Computed values

crystal; symmetry; method; computed minimum direct energy gap [eV]
Ca3VO4; I4/mmm; r2SCAN+U; 2.98
Mn2(SeO3)3(SeO4); P-3; r2SCAN+U+rVV10; 1.08